DFT results

sapphire (Al2O3), iron-on-aluminum substitution (Fe_{Al}), energetically preferred configuration in each charge state | HSE06 (remark: the supercell may bias an open shell's anisotropy; not checked against measurements) | change in defect formation energy at -1.5% volumetric strain under hydrostatic deformation, charge state 0: 104 meV | change in defect formation energy at +1.5% volumetric strain under hydrostatic deformation, charge state 0: -100 meV | ΔE_form (-2% biaxial strain, (001) plane, q = 0): 235 meV | ΔE_form (+2% biaxial strain, (001) plane, q = 0): -226 meV | E_form(ε = -1%) − E_form(ε = 0), uniaxial σ ∥ [100], q = 0, lowest-energy orientation: 40 meV | E_form(ε = +1%) − E_form(ε = 0), uniaxial σ ∥ [100], q = 0, lowest-energy orientation: -41 meV